Calculated properties

Q: What does r2SCAN give for an O atom (bonded to 4 Zn; 3.46 Å from the defect) at an O vacancy (charge +2; the missing O was bonded to 4 Zn; nearest metals Zn at 1.6 Å, Zn at 1.9 Å, Zn at 2.2 Å, Zn at 2.5 Å and Zn at 3.1 Å) in a-GaZnO (Ga:Zn = 1:5) (remark: not checked against measurements; a learned potential made the glass; includes a lasting rearrangement of the glass; without the cell's charged background, about 0.2 eV higher per unit of positive charge; with the core hole its sign may differ)?
A: The O 1s XPS binding energy shift (initial-state approximation) referenced to the mean of all O sites in the defect-free film is -0.16 eV and the initial-state O 1s core-level binding energy shift relative to the same atom in the defect-free structure is -0.70 eV.

Task: estimate the HSE06 on r2SCAN+rVV10 geometries result for non-polar orthorhombic (Pbcn) HfO2 with N on 1.56% of the anion sites and H on 1.56% of the anion sites (stress-free, Hf32O62NH cell) (remark: not checked against measurements).
Answer: calculated band gap (counting any defect levels) 5.5 eV

Task: estimate the rev-vdW-DF2//r2SCAN+rVV10 result for the removal of one surface atom as RhF(g) on F-covered Rh(111) at a coverage of 16.1 F atoms/nm², starting from the clean surface (0.75 nm² supercell) (remark: not checked against measurements; a rebuilt layer, which a real surface needn't reach; an upper bound; r2SCAN+rVV10's magnetism here may be an artefact).
Answer: energy cost of removal at the easiest site found, with any ligands abstracted from the surface 5.02 eV

Task: estimate the optB88-vdW on rev-vdW-DF2 geometries result for an ordered monolayer of the alcohol C4H10O (R-OH → RO* + H*, R = butyl, H* on a surface anion) on bare rutile SnO2(110) (4.66 molecules per square nanometre, with 2 in the computational cell) (remark: not checked against measurements; sensitive to the slab's thickness; protons moved, so the layer isn't quite the equation's product).
Answer: energy of reaction per attached molecule starting from the unfunctionalised substrate and the gas (negative if downhill) -1.88 eV

Q: What does HSE06 give for Ti on Mg's site next to a vacancy of Mg in MgO (space group Fm-3m) (charge +2, spin 1, about C2v symmetry, nucleus: Mg with 6 O at 2.06 to 2.13 Å, 2.13 Å from the atom with the most spin) (remark: HSE06, which gave the structure, may spread the hole too far; the isotropic part lacks core polarization)?
A: The ²⁵Mg principal hyperfine coupling constant of smallest magnitude is 1.64 MHz, the ²⁵Mg HFC principal component Aii (middle in magnitude) is 1.70 MHz and the ²⁵Mg principal hyperfine coupling constant of largest magnitude is 1.98 MHz.

Q: What does ωB97M-V/C-PCM//B3LYP-D4 give for the aqueous oxidation of the Cd-Te bond of Cd(OH)(H2O)2-TeH (a cluster model of CdTe) by H2O2 (3 further explicit waters, etchant at 1 mol/L, multistep oxidation) (remark: this method missed its lab check; a structure keeps a stray imaginary mode; probably too high, as this functional overestimates saddles with a long O-O bond; includes the metal's uptake of water; the metal may hold too few waters)?
A: The Gibbs energy of the first transition state relative to the separated reactants (Te-O forms, O-O breaks and H transfer, 25 °C) is 77.9 kJ/mol.

Task: estimate the r2SCAN+rVV10 result for a gain peak (mostly the O-H stretch of weakly hydrogen-bonded OH bonded to two Zn) in the infrared difference spectrum (after less before, reacting groups only, field normal to the surface, 20 cm-1 line width) of the step O-H* + TiCl4 → O-TiCl3* + HCl on amorphous InGaZnO4 with 6.9 OH/nm² (1.2 nm² surface cell) (remark: not checked against measurements; one small patch, and a learned potential made the glass; the product may have lower forms).
Answer: ΔIIR gained per cell (equal-height single line) 14 km/mol

Q: What does CCSD(T)//ωB97X-D3(BJ) give for the gas-phase DEA channel ZrCl3(O2CH) + e⁻ → ZrCl3 + O2CH⁻ (remark: not checked against measurements)?
A: The 0 K thermochemical threshold energy is 1.88 eV.

Task: estimate the RPBE//rev-vdW-DF2 result for SiCl4* → SiCl3* + Cl* on N-precovered, Si-terminated Mo3Si(110) (11.8 N/nm²) (supercell area of 1.35 nm²) (remark: the surface itself rearranges; the layer rearranges into a higher form than its reference, and a lower one may exist; the layer rearranges into a lower form than its reference; the layer has a lower arrangement that the search missed; counts from the reactant's rearranged layer; may include a further rebuilding of the surface).
Answer: reverse barrier height, Eb,rev, from products at infinite separation on the surface 2.19 eV

Task: estimate the r2SCAN+rVV10 result for a Cl atom (in Cl3Ti; bonded to Ti; accepting an H bond from O; one of 3 alike) of the adsorbed product of the step O-H* + TiCl4 → O-TiCl3* + HCl on GaAs(110) with one OH adsorbed at each top-layer Ga site and one H at each top-layer As site (0.74 nm⁻² coverage) (remark: the surface is metastable, as it has a lower form; the product may have lower forms).
Answer: bond length d(Cl-Ti) 2.22 Å, acceptor···H separation in the H bond accepted from O–H 2.57 Å and z − z(top heavy atom of the adsorbate-free surface) 2.4 Å

Task: estimate the r2SCAN molecular dynamics result for one impact of a neutral 25 eV He atom on restructured model of amorphous Si3N4 containing NH2 and NH (perpendicular incidence, aimed 0.1 Å off the highest Si atom, path 0.60 Å from H (0.7 Å above the top) and 0.66 Å from N (at the top), substrate at 0 K, depths from the host's highest atom, positive downward, negative above) (remark: one trajectory, not a mean; a learned potential made the glass).
Answer: kinetic energy of the projectile at t = 10.8 fs 12.59 eV, kinetic energy of the projectile at t = 13.3 fs 15.07 eV, kinetic energy of the projectile at t = 23.3 fs 15.14 eV, kinetic energy of the projectile at t = 32.9 fs 15.17 eV, kinetic energy of the projectile at t = 44.9 fs 15.21 eV and kinetic energy of the projectile at t = 54.5 fs 15.22 eV

Task: estimate the TASK on r2SCAN geometries result for cubic SrTiO3 (Pm-3m) with F on 2.08% of the O sites (1.0×10²¹ cm⁻³) (periodic array of neutral dopants, at the undoped r2SCAN lattice, no spin-orbit coupling) (remark: not checked against measurements; forms that distort the whole host were lower).
Answer: carrier group velocity at the Fermi surface divided by that of the pristine host band, corrected for the array's zone folding 0.97, unfolded spectral weight at the Fermi wave vector kF 98 %, F character of the band at the Fermi surface 0.0 % and Fermi-surface band character from the original atom on the dopant site, before substitution 0.0 %